nickel(II) metavanadate (NiV₂O₆) [#14]; DFT-r2SCAN; maximum on-site magnetic moment 1.55 Bohr magnetons; J_s 0.00 T; FM stabilisation energy against the most favourable competing order -2 meV per magnetic atom
AcSbP [#129]; DFT-r2SCAN; average volume per atom 29 Å³ per atom
Mg₄Mn₅(AsO₄)₆ [#14]; DFT-r2SCAN; mass density 4.10 g cm⁻³; energy above the lowest-energy combination of other phases 34 meV per atom; cohesive energy (E_coh) 4.71 eV/atom
OsSi2P4 [Pmn21]; DFT-r2SCAN; total magnetic moment per atom 0.0 μ_B/atom
MnInOF₃ [#38]; r2SCAN+U; average volume per atom 14 Å³ per atom
K3Lu(O2)3 [Cm]; DFT-HSE06; heat of formation -1.5 eV/atom
LiGd₂MoO₆ [#2]; DFT-r2SCAN; maximum on-site magnetic moment 6.85 Bohr magnetons; J_s 0.00 T; FM stabilisation energy against the most favourable competing order -3 meV per magnetic atom
dirubidium telluride (Rb₂Te) [#194]; an optimally tuned hybrid (PBE-based); optimally tuned short-range exact-exchange fraction 40.6 %; position variance ⟨r²⟩ − ⟨r⟩² of the tuning Wannier function 3.20 Å²
KVO₂ [#166]; DFT-r2SCAN; mass density 4.16 g cm⁻³; cohesive energy (E_coh) 5.07 eV/atom
C36 TaZn₂ [#194]; DFT-r2SCAN; heat of formation -0.2 eV/atom
WRhB₃ [#186]; DFT-r2SCAN; mass density 10.69 g cm⁻³; energy above the lowest-energy combination of other phases 165 meV per atom; cohesive energy (E_coh) 6.61 eV/atom; density of states at the Fermi level 0.30 per eV per atom
CaNiGe [#62], NM calculation; DFT-r2SCAN; heat of formation -0.5 eV/atom